Calculated properties

With PBEsol, we obtain for ZrPd2Si2 (Cmc21) a compression modulus of 176 GPa.

With PET-MAD-S 1.6 (machine-learned potential), we obtain for Ba₂CaS₃ (barium calcium sulfide) (No. 71) a compression modulus of 49 GPa.

With PET-OMat-S (machine-learned potential), we obtain for Ca5ZnIn4 (P4/mmm) (remark: doubtful: it relaxed to a cell whose proportions differ from the given one's by over 8%) a compression modulus of 32 GPa.

Calculations on HfBa₂S₂Se₂ (No. 139) with PET-OMat-S (machine-learned potential) yield a compression modulus of 52 GPa.

With SevenNet-0 (machine-learned potential), we obtain for Nb4Co3IrPb4 (P-43m) a compression modulus of 139 GPa.

Calculations on the Mn-Co-Ga compound MnCo₂Ga₃ (No. 123) with PET-OMat-S (machine-learned potential) yield a compression modulus of 143 GPa.

With HSE06+D3, we obtain for H₃SeBr (No. 160) a compression modulus of 12 GPa.

Calculations on HfTa2NbC4 (R3m) with PET-OMAD-S (machine-learned potential) yield a compression modulus of 279 GPa.

With r2SCAN, we obtain for GaO (gallium monoxide) (No. 71) a compression modulus of 110 GPa.

With MACE-MPA-0 (machine-learned potential), we obtain for the La-Y-Ni compound La₃YNi₁₄ (No. 160) a compression modulus of 120 GPa.

Calculations on WO₃ (tungsten trioxide) (No. 129) with r2SCAN (remark: doubtful: two programs disagree under PBEsol) yield a compression modulus of 177 GPa. Experiment gives WO3 (P21/c) a bulk modulus of 27 GPa.

With MACE-MPA-0 (machine-learned potential), we obtain for the Pd-Au-Cu-Sn compound PdAuCuSn₂ (No. 156) a compression modulus of 90 GPa.

With LDA+U, we obtain for FrCsMn₂Br₆ (francium cesium manganese bromide) (No. 187) (remark: not the ground state) a compression modulus of 21 GPa.

With r2SCAN, we obtain for Ga2BN2As (Imm2) a compression modulus of 166 GPa.

Calculations on Pb₂SrTeSe₂ (No. 44) with PBEsol yield a compression modulus of 47 GPa.

With MACE-MPA-0 (machine-learned potential), we obtain for the Mg-Au-Ag compound MgAuAg₃ (No. 63) a compression modulus of 82 GPa.